Calculated properties

| formula | space group | case | functional | computed VBM–CBM gap [eV] |
|---|---|---|---|---|
| orthorhombic La4As2TeS | Imma | - | HISS | 0.0 |
| ScPdAu4 | - | (010)-oriented slab, approximately 9 Å thick, indexed in the unit cell of the ordered structure | HSE06 | 0.0 |
| HgInPSe | R3m | - | HSE06 | 0.6 |
| rhombohedral PtNi3 | R-3m | (11-20) surface plane, thickness t = 3.9 Å | HSE06 | 0.0 |